beta-MoSi2 (space group P6222), interstitial Ru by r2SCAN with HSE06 band edges + a hydrogenic model with r2SCAN's band mass (remark: an unsure finite-size correction; a lower state may be missing; less sure for a partly filled d or f shell; this method missed its lab check) => E(0/-) - E_VBM 0.00 eV, E_CBM - E(0/-) 0.54 eV, E(-/2-) - E_VBM 0.01 eV, E_CBM - E(-/2-) 0.53 eV
fully passivated Ge(100)-2×1 with one OH on each dimer atom along one side of the row and one H on each along the other, band of the bend of OH bonded to Ge (the higher in wavenumber of 2 such; one mode per cell) at the reacting site after the step O-H* + HfCl4 → O-HfCl3* + HCl, 1.3 nm² per periodic cell by rev-vdW-DF2 (remark: not checked against measurements; the product may have lower forms) => infrared intensity I_⊥ (per cell, field perpendicular to the surface plane) 5.9 km/mol
a 5-atom Mo cluster on Si(111), with one CH3 on each top Si atom, lowest form found, unreacted with the surface by rev-vdW-DF2 (remark: the same calculation in r2SCAN+rVV10 missed its lab check; rests on an intact structure that is metastable against reacting with the surface) => energy per atom above the bulk-metal reference 3.34 eV, per-atom atomization energy of the supported cluster, to free atoms and the bare surface 3.42 eV, fragmentation energy, N → 3 + 2 atoms, both fragments adsorbed 4.71 eV
interstitial H in amorphous In-Ga-Zn-O with an In:Ga:Zn atomic ratio of 10:1:1, 177-atom supercell, sample 6 by HSE (remark: a learned potential made the glass; the activation energy is too high, to judge by measurements) => long-range diffusion barrier relative to the most stable site, q = +1 1.45 eV